harmonic transition-state theory on RPBE//rev-vdW-DF2 gives the surface reaction BH$_2$_ads → BH_ads + H_ads on single-crystal Ru(10$\bar{1}$1) a log10 of the rate constant of the forward reaction in s⁻¹ at 200 °C of 12.7, a log10 of the rate constant of the forward reaction in s⁻¹ at 300 °C of 12.8, a log10 of the rate constant of the forward reaction in s⁻¹ at 400 °C of 12.8 and a log10 of the reverse rate constant in s⁻¹ at 300 °C, per site at unit coverages of 9.0.